Nb2AuC in R-3m | r²SCAN | bulk modulus 200 GPa
Ag₃SbS₄ in Pmn2₁, No. 31, (1 2 0)-oriented surface | r²SCAN | surface energy per unit area 0.17 J/m2
RbZr5ON5 in P21/m | r²SCAN | calculated band gap 0.00 eV
RhCu3H in P3m1 | r²SCAN | density ρ 9.56 g/cm³ | energy above the convex hull of competing phases 53 meV/atom | cohesive energy Ec 3.85 eV per atom | D(EF) 0.38 per eV per atom
ThFe₅ in P6/mmm, No. 191, (10-10)-oriented surface | r²SCAN | surface energy per unit area 1.89 J/m2
Hf₂TiOs₂Pd₂ in I4/mmm, No. 139, (0 0 1)-oriented surface | r²SCAN (remark: on (001), next to Pd) | r2SCAN H₂O(g) dissociative chemisorption barrier 0.58 eV | H₂O dissociation barrier relative to the adsorbed molecule at the r2SCAN level 1.00 eV | H₂O dissociation TS energy (r2SCAN) 0.58 eV
CoTe₃ in P-31m, No. 162, (3-1-21)-oriented surface, nonmagnetic calculation | r2SCAN+rVV10 | surface energy per unit area 0.56 J/m2
KMnS2 in Pnma | r²SCAN | volume 23.1 Å³ per atom
WRu₂Os in Pmmn, No. 59 | RPBE (remark: −1.03 eV on another face) | DFT (RPBE) adsorption energy for N* -0.66 eV
Zr3Te2 in I4/mmm, (001) surface | r2SCAN+rVV10 | work function φ 4.21 eV
La5AsSe4 in I4/mmm | r2SCAN+rVV10 | G-modulus 38 GPa | E 98 GPa
ordered GeTe₀.₂Se₀.₈ in C2/m, No. 12 | r²SCAN | density ρ 5.78 g/cm³ | energy above the convex hull of competing phases 104 meV/atom | cohesive energy Ec 3.28 eV per atom
Cs8PdSn7I8O48 in P312 | r2SCANh | calculated band gap in the presence of spin-orbit coupling 3.64 eV | density ρ 4.80 g/cm³ | energy above the convex hull of competing phases 41 meV/atom
Cu₈OsSi₃Se₁₂ in P1, No. 1 | r2SCANh | formation energy -0.31 eV per atom
Mn₅Sc₃Ti₄O₁₆ in P2, No. 3 | r²SCAN | G-modulus 60 GPa | E 161 GPa
WMoTe4 in Pmc21 | vdW-DF-cx | magnetic moment 0.00 Bohr magnetons per atom
CdBeTe₂ in Pna2₁, No. 33, carriers: holes | HSE06 with spin-orbit coupling where it matters, at 300 K | valence-band DOS effective mass md* from HSE06 0.47 mₑ
W₃Re₂C₄ in P6₃/mmc, No. 194, neutral carbon vacancy defect (VC), C-rich conditions | r²SCAN | E_f 2.16 eV
LaAg₂AlS₄ in I222, No. 23 | HSE06 | magnetic moment 0.00 Bohr magnetons per atom
Na₇TlCl₈ in P4/mmm, No. 123 | r2SCAN+rVV10 | G-modulus 15 GPa | E 38 GPa
Ba₂LuScH₂O₄ in I4/mmm, No. 139 | r²SCAN | formation energy -2.67 eV per atom
LaNi in Cmcm | r²SCAN | formation energy -0.26 eV per atom [experiment: formation enthalpy -49.6 kJ/mol, or -0.257 eV/atom (CrB type)]
TaWB₂ in C2/m, No. 12 | PBEsol | magnetic moment 0.00 Bohr magnetons per atom
Fe₃Co in P4/mmm, No. 123 | r²SCAN | G-modulus 106 GPa | E 270 GPa